Computed values

monoclinic MgSb2O6 [C2/m] / PBEsol / average bond length from Sb to its 5 closest atoms: 1.971 Å
monoclinic BiSb3S4Br4 [Pm] / PBE+D3(BJ) / average bond length from Sb to its 5 closest atoms: 2.750 Å / average bond length from Bi to its 5 closest atoms: 2.818 Å